DFT results

We ran r2SCAN ΔSCF on r2SCAN+rVV10 geometries on a surface Ta atom (bonded to 5 N, and to N of the adsorbate; 0.5 Å below the adsorbate-free surface's top heavy atom) beside intact adsorbed pyridine on TaN(100) (cubic, clean, distorted) (coverage 0.65 per nm²) (remark: its lab check passed, but had no case like this; the thin slab distorts; the surface is metastable, as it has a lower form; the slab is probably too thin, so it may be 0.4 eV off; its calibration, in a metal, may not carry over) and found that its binding energy E_b of the tantalum 4f7/2 level with respect to the Fermi energy after calibration to one experimental line is 24.03 eV.